Computed values

H2S adsorbed on fluorinated anatase TiO2(101), with 5.2 terminal F and 5.2 bridging F per nm², coverage 0.86 per nm², intact by r²SCAN+rVV10 (remark: the gap nearly closes, so it's sensitive to the cell and method) -> net Bader charge on the adsorbate 0.04 e, vacuum level shift on adsorption -0.12 eV
amorphous In-Ga oxide (In:Ga = 1:1), O atom (bonded to 2 In and 2 Ga; 3.58 Å from the defect) at an O vacancy holding two H (charge +2; as one H on metal and a hydroxyl; the missing O was bonded to 1 In and 2 Ga; nearest metals In at 2.0 Å, Ga at 2.2 Å, Ga at 2.2 Å, Ga at 3.2 Å and In at 3.3 Å) by HSE06 on r²SCAN geometries (remark: such values missed their lab check; a learned potential made the glass; the structure isn't a minimum in HSE06) -> quadrupole coupling C_Q of ¹⁷O 4.21 MHz
amorphous In-Ga-Zn oxide (In:Ga:Zn = 2:1:1), Zn atom (bonded to 5 O; to 4 O without the defect; 3.40 Å from the defect) at an O vacancy (charge +2; the missing O was bonded to 2 In and 1 Zn; nearest metals In at 2.2 Å, Zn at 2.4 Å, In at 2.4 Å, In at 3.1 Å and Zn at 3.2 Å) by DFT (r2SCAN) (remark: such values missed their lab check; a learned potential made the glass) -> quadrupole coupling C_Q of ⁶⁷Zn -24.1 MHz, field-gradient asymmetry η 0.77
host O atom near the interface of a-HfO$_{2}$ on a-InGa$_{3}$Zn$_{2}$O$_{8}$, 1.0 Å into the amorphous HfO2 from interface 1, total charge +1, reaction: O-H → H on another O, sought towards the channel's middle by HSE06 + transition-state theory with a kT/h prefactor (remark: one path at one site in one model; not checked against measurements) -> log10 of the zero-point-corrected reverse rate per second (at 125 °C) 10.3, log10 of the zero-point-corrected reverse rate per second (at 400 °C) 11.6
gaseous Rh(SiH3), name: (silyl)rhodium by ωB97M-V without VV10//ωB97X-D3(BJ) (remark: not checked against measurements) -> mean static electronic polarizability 10.7 Å³
β-Si$_{3}$N$_{4}$(10$\bar{1}$0) terminated with 4.5 NH$_{2}$ and 4.5 NH groups per nm², reaction NH2* + H2S → SH* + NH3 (surface group's replacement), 1.32 nm² surface cell by transition-state theory on RPBE//r²SCAN+rVV10 (remark: not checked against measurements) -> log10 of the rate of crossing the barrier in s⁻¹ (from the gas at 1 Torr, per free site, 100 °C) -14.9, log10 of the rate of crossing the barrier in s⁻¹ (from the gas at 1 Torr, per free site, 200 °C) -11.5, log10 of the rate of crossing the barrier in s⁻¹ (from the gas at 1 Torr, per free site, 300 °C) -9.2, log10 of the rate of crossing the barrier in s⁻¹ (from the gas at 1 Torr, per free site, 400 °C) -7.6
Si–C bond cleavage by aqueous F⁻ in the low-k organosilicate cluster model SiF$_{3}$-CH$_{3}$, 1 further explicit water, etchant at 1 mol/L, associative path by ωB97M-V/SMD//B3LYP-D4 (remark: this method missed its lab check; the change with temperature is unreliable; with so few waters the separated reactants lie too high, so the etchant seems too reactive) -> Gibbs energy barrier at 80 °C (largest rise from the reactants or any minimum reached first) 133.1 kJ/mol, log10 of the Eyring rate per bond in s⁻¹ (80 °C, 1 mol/L of etchant) -6.8
amorphous gallium zinc oxide with an atomic Ga:Zn ratio of 1:1, O atom (bonded to 4 Zn; 3.29 Å from the defect) at an O vacancy holding one H (charge -1; as H on metal; the missing O was bonded to 2 Ga and 2 Zn; nearest metals Zn at 1.9 Å, Ga at 2.1 Å, Ga at 2.1 Å, Zn at 2.2 Å and Zn at 3.2 Å) by DFT (r2SCAN) (remark: such values missed their lab check; a learned potential made the glass; metals trap two of the electrons, and in HSE06 such forms are almost never as stable as charge +1) -> quadrupole coupling C_Q of ¹⁷O -1.52 MHz, field-gradient asymmetry η 0.41
free-standing (100) slab of antipolar orthorhombic (Pbca) HfO$_{2}$ with 6 cation layers, indexed in a 10.0 × 5.2 × 5.0 Å basis, double-sided replacement of oxygen with NH, 1 per side per 26 Å² cell by HSE06 on r²SCAN+rVV10 geometries (remark: not checked against measurements; sensitive to the arrangement of H) -> magnitude of the difference between its faces' vacuum levels 0.00 eV, change in ionisation energy from the bare film (from the bulk band edge, mean of both faces) -0.87 eV
Pca2₁ HfO$_{2}$ with 6.25% Sc on cation sites, compensated by vacancies on 1.56% of O sites, ε$_{xx}$ = ε$_{yy}$ = -3% referred to the polar phase's (001) plane, this phase's own lowest-energy orientation, one SQS realization, Hf$_{30}$Sc$_{2}$O$_{63}$ by r²SCAN+rVV10 -> mean Bader charge of Sc 2.11 e, mean Bader charge of Hf 2.72 e, mean Bader charge of O -1.36 e
fcc-Rh(111) + 1 F adatom/cell, slab supercell with a 100 Å² surface area per side by DFT (r2SCAN) (remark: not checked against measurements) -> fraction of reflected electrons that keep their in-plane wavevector 0.76, fraction of electrons reflected into another band 0.37
interstitial H in amorphous In-Ga-Zn oxide (In:Ga:Zn = 5:1:3), 168-atom sample no. 4, Fermi level at the conduction band minimum, against ½H2 by HISS (remark: a learned potential made the glass; not checked against measurements) -> formation energy at the most stable site (charge +1) -0.99 eV, formation energy at the most stable site (charge -1, counting only the hydride at -1) 0.60 eV
dissociation of adsorbed CH$_{3}$O into CH$_{3}$* and O* on Si-terminated t-WSi$_{2}$(112) (tetragonal) by optB88-vdW//rev-vdW-DF2 (remark: not checked against measurements; the surface itself rearranges) -> reaction energy (each species adsorbed separately) -1.03 eV
first TS on the Ge–Si cleavage pathway for F⁻ attack on the SiGe model cluster Ge(SiH$_{3}$)(OH)$_{2}$-SiH$_{3}$ in aqueous solution, 1 further explicit water, etchant at 1 mol/L, associative path; at this point: Ge-F forms by B3LYP-D4/C-PCM -> Ge-Si distance (bond to the leaving group) 2.405 Å, magnitude of the imaginary frequency 54 cm-1, Ge-F distance (forming bond) 2.822 Å, angle between the forming bond and the bond to the leaving group 88 degrees
gaseous YCl3(PH3), name: trichloro(phosphine)yttrium by binary-encounter-Bethe (BEB) theory on Hartree-Fock orbitals with an ωB97M-V threshold (remark: not checked against measurements; Hartree-Fock's electronic state may differ from DFT's) -> electron-impact ionization rate coefficient (Maxwellian electrons, kT = 2 eV) 3.5e-16 m³/s, electron-impact ionization rate coefficient (Maxwellian electrons, kT = 3 eV) 3.4e-15 m³/s, electron-impact ionization rate coefficient (Maxwellian electrons, kT = 5 eV) 2.4e-14 m³/s, electron-impact ionization rate coefficient (Maxwellian electrons, kT = 10 eV) 1.3e-13 m³/s
CpH adsorbed on Ir(111) by detailed balance with unit sticking on rev-vdW-DF2 (remark: this method missed its lab check on binding energies) -> log10 of the desorption rate constant in s⁻¹ (200 °C) -7.1, log10 of the desorption rate constant in s⁻¹ (300 °C) -2.6, log10 of the desorption rate constant in s⁻¹ (400 °C) 0.5